First-principles data

Compound	Space group	Method	Isochoric specific heat at 298 K [J/(g K)]
K6CoSe4	P63mc	r²SCAN+rVV10	0.437
neighborite (sodium magnesium fluoride)	-	r2SCAN	1.01
MgGaAlTe3Se	P1	r²SCAN+rVV10	0.280
ScHBrCl	P63mc	r²SCAN+rVV10	0.452
Ca5N2S2	C2/m, monoclinic	r2SCAN	0.679
holmium tantalate	P2/c, monoclinic	r2SCAN	0.276
SrCu2SiS4	I-42m, tetragonal	r2SCAN	0.480
CaRh2O4	Pnma, orthorhombic	r2SCAN	0.422
CNAS (Ca3Al3NbSi2O14)	-	r2SCAN	0.685
ammonia	P213, cubic	r²SCAN+rVV10	2.50
Cd4BeSe5	I-4, tetragonal	r²SCAN+rVV10	0.273
SrGaH5	Pnma, orthorhombic	r2SCAN	0.555
Ba3ZnPtO6	R-3c, rhombohedral	r2SCAN	0.303
AgAlTeS	Cc	r²SCAN+rVV10	0.309
Ti3W(PO4)6	R3, rhombohedral	r2SCAN	0.602
Sr3AlSb3	Cmce, orthorhombic	r²SCAN+rVV10	0.256
double perovskite Mn2CrSbO6	-	r²SCAN+U	0.504
Sr2Mn(BO3)2	C2/m, monoclinic	r²SCAN+U	0.547
Cd5Te4S	R3m, rhombohedral	r²SCAN+rVV10	0.219
K3Bi3HfSe8	R-3m, rhombohedral	r²SCAN+rVV10	0.234
BeCdGe2As4	I-4, tetragonal	r2SCAN	0.319
SrCa2Te3	Immm, orthorhombic	r²SCAN+rVV10	0.264
SrAu2O4	I41/a, tetragonal	r2SCAN	0.252
K6CuSi2O8	P-1, triclinic	r2SCAN	0.692
ZnPdPt2O6	Cmmm, orthorhombic	r2SCAN	0.276
C6H6Li2O6	C2/m, monoclinic	r²SCAN+rVV10	1.27
BaSrF4	I41/amd, tetragonal	r2SCAN	0.457
ZrTiS6	Pm, monoclinic	r²SCAN+rVV10	0.527
barium manganese arsenide	I4/mmm, tetragonal	r2SCAN	0.300
strontium uranate	R-3m, rhombohedral	r2SCAN	0.307
Ba2HfTiN4	P4mm, tetragonal	r2SCAN	0.289
Al3O3(PO4)	R3m, rhombohedral	r2SCAN	0.756